{"formula": "Ni2Si", "sg": "Pnma", "case": "Zn migration by the interstitial mechanism, axes b < a < c", "xc": "r²SCAN", "zinc Bader net charge in the minimum-energy state [e]": 0.34, "magnetic moment of Zn in the lowest-energy state [μB]": 0, "relaxation volume Ω_rel of the lowest-energy state [Å^3]": 20.0, "shortest Zn-Ni distance in the lowest-energy state [Å]": 2.35, "shortest Zn-Si distance in the lowest-energy state [Å]": 2.53}
{"formula": "TiSi2", "sg": "Cmcm", "case": "manganese incorporated on the titanium sublattice, chemical potentials bounded by the elemental phases or spontaneous vacancy formation, competing compounds not considered", "xc": "r²SCAN", "remark": "not checked against measurements", "solution energy of Mn under Ti-rich conditions, relative to bulk Mn [eV]": 1.84, "solution energy of Mn under Si-rich conditions, relative to bulk Mn [eV]": 0.43}
{"formula": "gas-phase dissociation Si(CH2tBu)F3 → Si(CH2tBu)F2 + F", "xc": "CCSD(T)//ωB97X-D3(BJ)", "remark": "not checked against measurements", "BDE at 0 K [eV]": 7.08}
{"formula": "non-crystalline Si2N2O carrying NH2 (1.7 per nm²), OH (3.4 per nm²) and NH (3.4 per nm²)", "case": "recoil ejection of NH from the surface, NH with 2 N-Si bonds to the surface given 10.66 eV of translational energy straight out along the normal, its N starting 1.94 Å under the highest atom, single run in a 1.18 nm² cell at 0 K", "xc": "r2SCAN molecular dynamics", "remark": "a learned potential made the glass", "Δz of NH at 4.76 fs [Å]": 0.54, "Δz of NH at 10.3 fs [Å]": 1.03, "Δz of NH at 18.48 fs [Å]": 1.52, "Δz of NH at 30.84 fs [Å]": 2.00, "Δz of NH at 44.21 fs [Å]": 2.51, "Δz of NH at 58.4 fs [Å]": 3.01}
{"formula": "clean Ir(111)", "case": "reaction CoCp2 → Co(C5H5)* + C5H5* (dissociative adsorption), surface cell area 1.02 nm²", "xc": "rev-vdW-DF2//r2SCAN+rVV10", "remark": "not checked against measurements; its electronic state is in doubt", "reaction energy from separated reactants to product [eV]": -3.61}
{"formula": "amorphous Ga2O3", "case": "Ga atom (bonded to 5 O; 2.42 Å from the defect) at interstitial H (charge +1; as a hydroxyl; nearest metals Ga at 2.4 Å, Ga at 2.4 Å, Ga at 2.6 Å, Ga at 2.7 Å and Ga at 3.4 Å)", "xc": "LAK on r2SCAN geometries", "remark": "such values missed their lab check; a learned potential made the glass", "nuclear quadrupole coupling constant C_Q of ⁷¹Ga [MHz]": 15.5}
{"formula": "monoclinic ZrO2", "sg": "P2_1/c", "case": "ruthenium incorporated on the zirconium sublattice, charge -1, spin 1/2, about C1 symmetry, nucleus: O with 1 Ru at 1.99 Å and 2 Zr at 2.02 to 2.14 Å, 1.99 Å from the atom with the most spin", "xc": "r2SCAN on HSE06 geometries", "remark": "in a test radical the isotropic part was over 25% off the all-electron value", "Fermi contact hyperfine coupling a_iso of ¹⁷O [MHz]": -3.13, "¹⁷O anisotropic hfi parameter (A∥ − a)/2 [MHz]": -6.48}
{"formula": "the gas-phase insertion SiHCl3 + SiHCl → SiH2ClSiCl3", "xc": "PBE0-D3(BJ)//ωB97X-D3(BJ)", "remark": "the same calculation in ωB97M-V missed its lab check on activation energies", "298 K activation enthalpy for the singlet channel measured from the separated-reactant asymptote [kJ/mol]": -16.3}
{"formula": "clean Pt(111)", "case": "reaction MoCl5 → MoCl4* + Cl* (dissociative adsorption), surface cell area 1.07 nm²", "xc": "r2SCAN+rVV10", "remark": "its electronic state is in doubt", "zero-point correction to E_a from the adsorbed state [eV]": -0.01, "difference in zero-point energy between the transition state and the separated reactants [eV]": 0.01, "zero-point vibrational energy (ZPVE) correction to the adsorption energy of the reactant before it reacts [eV]": 0.02, "ZPE correction to the reaction energy, separated reactants → product [eV]": 0.01}
{"formula": "amorphous oxide of Ga and Zn in the atomic ratio 1:5", "case": "Ga atom (bonded to 4 O; 2.79 Å from the defect) at an O vacancy holding two H (charge 0; as two H on metals; the missing O was bonded to 2 Ga and 1 Zn; nearest metals Ga at 1.8 Å, Zn at 2.0 Å, Ga at 2.8 Å, Zn at 3.2 Å and Zn at 3.3 Å)", "xc": "HSE06 on r2SCAN geometries", "remark": "such values missed their lab check; a learned potential made the glass; includes a lasting rearrangement of the glass", "nuclear quadrupole coupling constant C_Q of ⁷¹Ga [MHz]": 22.4}
{"formula": "gas-phase reaction RhF5I + HI → RhF4I2 + HF", "xc": "ωB97X-D3(BJ)", "remark": "spin-contaminated; a ground state's spin is unsure", "r(Rh–F) of the reacting bond in the first reactant [Å]": 1.82, "BO_Mayer(Rh–F) of the reacting bond in reactant 1": 0.87, "q(Rh) (Hirshfeld, reactant 1) [e]": 0.81}
{"formula": "diffusion of the pair of substitutional Ti and a vacancy on Al sites along the coincidence interface of Al3Sc(111) with Ti-terminated TiN(111)", "case": "1:4 coincidence cell, rotation angle 0°, TiN strained by -3.4% and -3.4%", "xc": "r²SCAN", "remark": "this method missed its lab check; an idealized interface; not relaxed in its magnetic state", "defect segregation energy, E_seg, from the Al3Sc bulk to the boundary (negative for attraction) [eV]": 0.12}
{"formula": "amorphous indium gallium zinc oxide with an atomic ratio of In:Ga:Zn = 3:1:1", "case": "In atom (neighbours O at 2.07, 2.15, 2.21 and 2.34 Å; nearest metal In at 3.02 Å; 2.2 Å from the defect) with the most spin in its sphere at an O vacancy holding one H (charge 0; as H on metal; the missing O was bonded to 1 In and 3 Zn; nearest metals Zn at 2.0 Å, Zn at 2.0 Å, In at 2.2 Å, Zn at 2.8 Å and In at 3.0 Å)", "xc": "r²SCAN", "remark": "a learned potential made the glass; it may ionize in a larger cell; this form is never the stable one in HSE06", "N_s↑ − N_s↓ in the atom's PAW sphere [electrons]": 0.072, "α minus β p-electron population in the atom's PAW sphere [electrons]": 0.045, "d-orbital spin population in the atom's PAW sphere [electrons]": 0.006}
{"formula": "stibnite Sb2S3", "sg": "Pnma", "case": "lanthanum incorporated on the antimony sublattice, at the 4c position, 6 × S at ⟨d⟩ = 2.84 Å", "xc": "HSE06", "remark": "this charge state isn't settled", "shortest La–S separation, defect charge +2 [Å]": 2.85, "displacement of La from the lattice site in charge state +2 [Å]": 0.75, "shortest La–S separation, defect charge 0 [Å]": 2.88, "displacement of La from the lattice site in charge state 0 [Å]": 0.53, "shortest La–S separation, defect charge -2 [Å]": 2.87, "displacement of La from the lattice site in charge state -2 [Å]": 0.58}
{"formula": "AlTi2N", "sg": "P6_3/mmc", "case": "vacancy-mediated manganese diffusion, substituting for Al, as a complex with a vacant Al site", "xc": "r²SCAN", "remark": "not checked against measurements; activation energies built on it missed their lab check", "E_m in the (001) plane [eV]": 0.78, "energy of the highest solute–vacancy exchange transition state above the lowest-energy solute–vacancy pair [eV]": 0.75}
{"formula": "amorphous indium gallium zinc oxide with an atomic ratio of In:Ga:Zn = 4:1:1", "case": "In atom (bonded to 5 O; 3.11 Å from the defect) at an O vacancy holding two H (charge +2; as one H on metal and a hydroxyl; the missing O was bonded to 3 In; nearest metals In at 2.1 Å, In at 2.1 Å, In at 2.2 Å, In at 3.0 Å and In at 3.5 Å)", "xc": "r²SCAN", "remark": "such values missed their lab check, which had only other elements; a learned potential made the glass; the structure isn't a minimum in HSE06", "C_Q(¹¹⁵In) [MHz]": -272, "asymmetry η_Q of the quadrupole coupling tensor": 0.34}
{"formula": "AlTiN2", "sg": "I4_1/amd", "case": "B(i) migration, B replacing and ejecting N, fastest direction in the (001) plane, under 1 bar B2H6 + 1 bar H2, assuming dilute solution and no compound", "xc": "r2SCAN + harmonic transition-state theory", "remark": "not checked against measurements", "log₁₀ of the permeability Φ (atoms m⁻¹ s⁻¹) at 100 °C": -59.9, "log₁₀ of the permeability Φ (atoms m⁻¹ s⁻¹) at 400 °C": -21.2, "log₁₀ of the permeability Φ (atoms m⁻¹ s⁻¹) at 800 °C": -3.0}
{"formula": "amorphous In-Zn oxide (In:Zn = 2:1)", "case": "Zn atom (bonded to 5 O at 2.02 to 2.12 Å), defect-free, quenched sample 7", "xc": "r2SCAN with semicore states", "remark": "such values missed their lab check; a learned potential made the glass", "⁶⁷Zn quadrupole coupling constant (C_Q) [MHz]": 18.9}
{"formula": "rutile GeO2 (P42/mnm) with Sb on 4.17% of the Ge sites (1.5×10²¹ cm⁻³)", "case": "periodic array of neutral dopants, at the undoped r2SCAN lattice, no spin-orbit coupling", "xc": "r²SCAN", "remark": "not checked against measurements", "zone-folding-corrected Fermi velocity ratio v_F(doped)/v_F(undoped band)": 1.02, "Bloch spectral weight of the unfolded band at the Fermi level E_F [%]": 92, "Sb contribution to the band at the Fermi level [%]": 8.2, "site-projected band weight at the Fermi surface (replaced atom, before doping) [%]": 2.3}
{"formula": "a Ga vacancy near the interface of pseudomorphic Al0.5Ga0.5N on GaN(0001)", "case": "4.2 Å into the GaN from interface 2, the N face, (000-1), of GaN against Al0.5Ga0.5N, at a site bonded to 4 N", "xc": "HISS", "remark": "one site in one model; the same calculation in HSE06 missed its lab check", "thermodynamic charge-state transition energy (0/-1) from the valence band top of GaN [eV]": 1.80, "thermodynamic charge-state transition energy (-1/-2) from the valence band top of GaN [eV]": 2.27, "thermodynamic charge-state transition energy (-2/-3) from the valence band top of GaN [eV]": 2.70}
{"formula": "monoclinic HfO2", "sg": "P2_1/c", "case": "carbon incorporated on the oxygen sublattice neighboring indium incorporated on the hafnium sublattice, charge 0, spin 1/2, on the O site with 3 Hf at a mean 2.08 Å, about C1 symmetry, nucleus: Hf with 7 O at 2.04 to 2.26 Å, 3.02 Å from the atom with the most spin", "xc": "PBEsol on HSE06 geometries", "remark": "the isotropic part lacks core polarization", "¹⁷⁷Hf Fermi contact hyperfine interaction [MHz]": 33.7, "¹⁷⁷Hf anisotropic hyperfine parameter b (A∥ = a + 2b) [MHz]": 2.29}
{"formula": "O_i near the a-ZrO2/a-Al2O3 interface", "case": "2.7 Å into the amorphous Al2O3 from interface 1, bonded to 1 Al + 1 O at charge +2, bonded to 2 Al + 1 Zr at charge -2, Fermi level at the VBM of amorphous ZrO2, against O2 molecules", "xc": "HISS", "remark": "one site in one model; not checked against measurements", "formation energy (q = +2) [eV]": -2.40, "formation energy (q = +1) [eV]": -0.37, "formation energy (q = 0) [eV]": 1.25}
{"formula": "transition state of the gas-phase abstraction Ni(Me-amd)2 + CH3 → Ni(CH3NC(CH3)NCH2)(Me-amd) + CH4", "case": "doublet path; Me-amd: N,N'-dimethylacetamidinate", "xc": "ωB97X-D3(BJ)", "breaking carbon–hydrogen bond distance [Å]": 1.26, "MBO(C–H) for the breaking bond": 0.63, "length of the forming C–H bond [Å]": 1.49, "forming-bond C-H Mayer BO": 0.41}
{"formula": "SiH2N(CH3)2(a) → SiHN(CH3)2(a) + H(a) on CoSi2(110)-Co/Si", "xc": "harmonic transition-state theory on RPBE//rev-vdW-DF2", "lg(k_rev/s⁻¹) at 300 °C, site-normalised, unit coverages": 8.6}
{"formula": "BN", "sg": "F-43m", "case": "vacancy of N, net spin 1 μB at charge 0 and 0 μB at charge -1", "xc": "DD-r2SCAN", "remark": "a lower electronic state was found; such barriers missed their lab check, and real ones can be far lower", "height of the crossing point above the initial-state minimum in the configuration coordinate diagram, electron capture at q = 0 [eV]": 0.00, "activation barrier for capture of an electron at charge 0, Marcus model [eV]": 0.00, "Marcus barrier for hole capture in charge state -1 [eV]": 1.96}
{"formula": "amorphous indium gallium zinc oxide with an atomic ratio of In:Ga:Zn = 1:3:6", "case": "In atom (neighbours O at 2.09, 2.09, 2.16, 2.24, 2.24 and 2.29 Å; nearest metal Ga at 3.02 Å; 4.97 Å from the defect) at an O vacancy with one H 2.3 Å away (charge 0; as H on metal; the missing O was bonded to 1 Ga and 2 Zn; the metals nearest to the vacant site are Ga at 1.7 Å, Zn at 1.8 Å, Zn at 2.2 Å, Zn at 2.6 Å and Ga at 3.2 Å)", "xc": "LAK on r2SCAN geometries", "remark": "a learned potential made the glass; this form is never the stable one in HSE06", "N_s↑ − N_s↓ in the atom's PAW sphere [electrons]": 0.003, "α minus β p-electron population in the atom's PAW sphere [electrons]": 0.002, "d-orbital spin population in the atom's PAW sphere [electrons]": 0.001}
{"formula": "clean RuO2(110) slab", "case": "etch step *Ru + *OH + HBr(g) → *Ru-Br + H2O(g) (HBr turning OH into H2O; once the site has reacted with 1 HBr), surface unit cell of 1.18 nm²", "xc": "r2SCAN+rVV10", "remark": "not checked against measurements; no saddle was found; r2SCAN+rVV10's magnetism here may be an artefact", "activation energy referenced to the starting configuration of the path [eV]": 0.00}
{"formula": "amorphous Zn2SiO4 network", "case": "reaction Zn-O + NH3 → Zn-NH2 + H-O of one molecule with one Zn-O bond, site: 1.94 Å Zn–O bond (typical), attacked Zn CN 4 (O), leaving O with 1 Si and 2 Zn neighbours at 106° and 113° to the bond, end point of the reaction", "xc": "r2SCAN+rVV10", "remark": "a learned potential made the glass; other bonds change too; the attacked bond doesn't fully break", "Bader charge on the attacked Zn atom [e]": 1.31, "net Bader charge on the departing O [e]": -1.46, "q_Bader(N of the molecule) [e]": -1.31, "net Bader charge on the transferring H [e]": 0.64}
{"formula": "gaseous SO2H2", "case": "name: dihydridodioxosulfur", "xc": "binary-encounter-Bethe (BEB) theory on G0W0 levels//ωB97X-D3(BJ)", "remark": "not checked against measurements", "electron energy at the peak of the ionisation cross section [eV]": 90}
{"formula": "isolated Sb adatom on Mo(211)", "xc": "transition-state theory on RPBE with r2SCAN+rVV10's prefactor", "remark": "the same calculation in r2SCAN+rVV10 missed its lab check on barriers", "rate constant k_hop(25 °C) per path, easiest direction [s⁻¹]": 60000, "rate constant k_hop(100 °C) per path, easiest direction [s⁻¹]": 1.9e+06, "rate constant k_hop(250 °C) per path, easiest direction [s⁻¹]": 9.7e+07, "rate constant k_hop(400 °C) per path, easiest direction [s⁻¹]": 8.6e+08}
{"formula": "single Ta_ad on TiN(111) + 1 ML F (adlayer at the next N lattice positions)", "case": "not restricted to non-reactive adsorption", "xc": "PBEsol", "remark": "the same calculation in r2SCAN+rVV10 missed its lab check; it reacts with the surface, and a lower structure may well be missing; an idealized termination", "binding energy relative to the free atom (positive = bound) [eV]": 4.68}
{"formula": "bixbyite Sc2O3", "case": "gold incorporated on the scandium sublattice, Wyckoff position 24d, coordinated by 6 O at an average distance of 2.12 Å", "xc": "DD-RSH-CAM", "shortest Au–O separation, defect charge -1 [Å]": 2.09, "displacement of Au from the lattice site in charge state -1 [Å]": 0.18, "shortest Au–O separation, defect charge -2 [Å]": 2.03, "displacement of Au from the lattice site in charge state -2 [Å]": 1.05}